Computed values

According to r²SCAN, trigonal WNbS3Se (P3m1) (on the lattice of WVS3Se) has a DOS within ~0.2 eV of EF of 0.446 states/eV per atom.

According to GGA-PBE, orthorhombic Pt-Ir-Al compound PtIr2Al6 (Pmmm) (+1% biaxial strain in the (001) plane, other dimensions held) has a DOS within ~0.2 eV of EF of 0.408 states/eV per atom.